Calculated properties

hexagonal CaY2Cu6 in P6/mmm, (10-10) surface, 6.3 Å film
functional: AM05
electron work function: 3.22 eV

orthorhombic Hf10ZrTiSn4Ge2 in Imm2
functional: LDA
remark: doubtful: it includes the strain energy of another functional's geometry
ΔEf: -0.51 eV atom⁻¹

rhombohedral Ca3RuO6 in R-3, neutral oxygen vacancy defect (VO) (site 1 of 2), 40-atom cell
functional: GGA-PBEsol
net magnetic moment of the simulation cell (spin only): 10 Bohr magnetons
maximum atom-resolved spin moment: 1.456 Bohr magnetons

rhombohedral La5NS4 in R-3m, (100) surface, 13.6 Å film
functional: HISS
electronic density of states near the Fermi level (within about 0.2 eV): 0.359 states/eV per atom

tetragonal Y2MnPt3Si4 in P-4m2, substitutional molybdenum impurity at the manganese site (MoMn), 1 in 4
functional: HSE06
remark: doubtful: it includes the strain energy of another functional's geometry
ΔE_sub: -7.33 eV

monoclinic Ge2Sb4STe7 in Pm
functional: r2SCAN+rVV10
V/N: 30.1 Å³/atom

tetragonal MgZrNi2Bi2 in I-42d, (110) surface, 8.7 Å film
functional: HSE06
ionization potential: 4.01 eV

monoclinic NaSeAsS in Cc, substitutional rubidium impurity at the sodium site (RbNa), 1 in 8
functional: SCAN
remark: doubtful: it includes the strain energy of another functional's geometry
ΔE_sub: 0.23 eV

RaMnSbF in P4/nmm, (101) surface, 8.2 Å film
functional: r²SCAN
remark: not the ground state; doubtful
electron work function: 1.88 eV

LaAg2Zn2 in I4/mmm, (100) surface, 6.4 Å film
functional: r²SCAN
electron work function: 3.43 eV

rhombohedral Ga4AlP3As2 in R3m, (11-20) surface, 5.9 Å film
functional: HSE06
calculated minimum vertical band gap: 1.169 eV

Pb4SnSe4Te in Cm, (010) surface, 4.3 Å film
functional: HSE06
electron affinity: 3.12 eV

Co5Pd in P4/mmm, (110) surface, 7.2 Å film
functional: AM05
electron work function: 4.50 eV

Ga4N3P, (11-20) film, about 8 Å thick (on the ordered crystal's own axes), with As for the outermost P
functional: HSE06
calculated minimum vertical band gap: 1.257 eV

trigonal LiTl2GaF6 in P-3m1
functional: r2SCAN+SOC
remark: doubtful: it includes the strain energy of another functional's geometry
ΔEf: -2.54 eV atom⁻¹

SrRh2As2 in P21/c, (001) surface, 8.4 Å film
functional: r²SCAN
electronic density of states near the Fermi level (within about 0.2 eV): 0.274 states/eV per atom

orthorhombic Sr2Te5Se in Cmm2
functional: mTASK
photon energy at which the absorption coefficient reaches 10 μm⁻¹: 2.222 eV
reflectance (589 nm): 31.79 %
refractive index at 589 nm: 3.542
imaginary refractive index (589 nm): 0.379
refractive index at 193 nm: 1.900
imaginary refractive index (193 nm): 1.540

tetragonal La2Mn2O3Se2 in I4/mmm
functional: GGA-PBEsol
remark: not the ground state
V/N: 16.9 Å³/atom

orthorhombic Ta3Co5 in Cmmm
functional: r²SCAN
electronic density of states near the Fermi level (within about 0.4 eV): 0.871 states/eV per atom

β-Ag2CdI4 in I-42m
functional: HISS
calculated minimum vertical band gap: 3.387 eV

monoclinic Co2Cu5 in C2/m
functional: PET-OMat-S (machine-learned potential)
V/N: 11.5 Å³/atom

Cu6InSi in Pmm2, neutral Cu vacancy (site 3 of 4), 32-atom cell, from the pure elements
functional: GAM
remark: doubtful: it includes the strain energy of another functional's geometry
formation enthalpy: 1.46 eV

Hf5MnFe4 in P4/mmm
functional: r²SCAN
unit-cell parameter a: 3.126 Å
lattice constant c: 15.69 Å
density: 12.69 g/cm³
average nearest-neighbor distance ⟨dNN⟩: 2.700 Å
shortest nearest-neighbor distance: 2.686 Å

monoclinic Pb4S2SeTe in Pm, neutral tellurium vacancy defect (VTe), 32-atom cell, from the pure elements
functional: vdW-DF-C09
remark: doubtful: it includes the strain energy of another functional's geometry
formation enthalpy: 1.69 eV